Calculated properties

Compound; Space group; Functional; Result
monoclinic LiFeSi₂O₆; P2₁/c; r²SCAN+U; "hole mass (along b) 3.4 m_e; hole mass (at 5° from c) 4.5 m_e; hole mass (at 5° from the normal to the bc plane) 17 m_e"
rhombohedral TlCu₂AsCl₆; R3̄; r²SCAN+rVV10; "hole mass (in the ab plane) 5.2 m_e; hole mass (along c) 20 m_e"
monoclinic Cs₂Na₂USe₄; C2/m; r²SCAN+rVV10; hole mass (along b) 23 m_e
BaAg2SnSe3S; P1; r²SCAN+rVV10; "hole mass (at 13° from [101]) 0.30 m_e; hole mass (at 14° from [011]) 0.36 m_e; hole mass (at 4° from [110]) 0.74 m_e"
tetragonal LaAg₂BiO₂S₂; P4mm; r2SCAN; "hole mass (in the ab plane) 1.2 m_e; hole mass (along c) 7.3 m_e"
tetragonal CdGaAlS₄; I4̄; r2SCAN; "hole mass (in the ab plane) 1.7 m_e; hole mass (along c) 1.5 m_e"
orthorhombic Bi₃RuO₇; C222₁; r2SCAN; "hole mass (along c) 0.95 m_e; hole mass (along b) 3.0 m_e; hole mass (along a) 3.9 m_e"
CsNdTe2; R-3m; r²SCAN+rVV10; "hole mass (in the ab plane) 0.40 m_e; hole mass (along c) 2.4 m_e"